formula, symmetry, case, method, remark, mean in-plane normal stress in the tension-positive convention [GPa]
ordered Mg0.125Cd0.375Zn0.5O, "P3m1, no. 156", "biaxially strained by +2.25% in the (0001) plane, cell otherwise fixed", DFT (PBE), -, 4.639
Ru5Cu2Al7, P4/mmm, +2.4% biaxial strain in the (001) plane, DFT (r2SCAN), -, 8.059
Al6AgAuHf4, "C2/m, no. 12", "biaxially strained by +2% in the (001) plane, cell otherwise fixed", DFT (PBEsol), -, 5.991
BiLa2Sb3, "Aem2, no. 39", -1% (001) biaxial strain, DFT (PBEsol), -, -1.169
ordered SrHf0.5Ti0.5O3, "Fm-3m, no. 225", -2% (001) biaxial strain, DFT (PBEsol), -, -8.898
VTiBa2S6, "P-3m1, no. 164", +2.25% (0001) biaxial strain, DFT (PBEsol), -, 2.384
TaPb2LaO6, "C2/m, no. 12", -2.4% (001) biaxial strain, DFT (r2SCAN), -, -4.211
Ga3As2Sb, "Imm2, no. 44", "biaxially strained by +1.5% in the (001) plane, cell otherwise fixed", DFT (PBEsol), -, 1.962
Ge2STe, Pm, -1.6% biaxial strain in the (100) plane, DFT (PBE), -, -1.157
ordered Sr0.5Ca0.5GaHF4, "I4/mmm, no. 139", -2% (100) biaxial strain, DFT (PBEsol), -, -3.821
rhombohedral Sb, R-3m, "-2.25% biaxial strain in the (10-10) plane, other dimensions held", DFT (PBEsol), -, -2.716
SnTiBa2O6, "P4/mmm, no. 123", "biaxially strained by -2.25% in the (001) plane, cell otherwise fixed", DFT (PBEsol), -, -10.40
beta-quartz SiO2, -, +2.4% (0001) biaxial strain, DFT (PBEsol), -, 3.397
HfSiSe, "P4/nmm, no. 129", +1% (001) biaxial strain, DFT (r2SCAN), -, 2.076
CoAuAs2, "P-3m1, no. 164", "biaxially strained by +3% in the (10-10) plane, cell otherwise fixed", PET-MAD-S 1.6 (machine-learned potential), -, 6.846
Si3As4, P31c, -3.6% biaxial strain in the (0001) plane, DFT (PBEsol), -, -3.670
ReMo3S5Se3, "P3m1, no. 156", -1.6% (0001) biaxial strain, PBE+D3(BJ), -, -3.120
ordered In1.5Ga0.5O3, "R3, no. 146", -2% (0001) biaxial strain, DFT (PBEsol), -, -7.151
Sn8AuPd, "C222, no. 21", -3% (100) biaxial strain, DFT (PBE), -, -3.026
SnCsI2Br, "P4/mmm, no. 123", +0.8% (001) biaxial strain, revPBE, -, 0.291
ordered W0.5Mo0.5Se0.25Te1.75, "P3m1, no. 156", "biaxially strained by +2% in the (0001) plane, cell otherwise fixed", rev-vdW-DF2, -, 3.035
wurtzite GaN, -, +1.5% (11-20) biaxial strain, DFT (PBEsol), doubtful, 5.866
Sn5SiGe6, "P31m, no. 157", +2% (0001) biaxial strain, DFT (r2SCAN), -, 2.504
Pb4C3Ge, "P-4m2, no. 115", "biaxially strained by +3% in the (001) plane, cell otherwise fixed", DFT (PBEsol), -, 4.166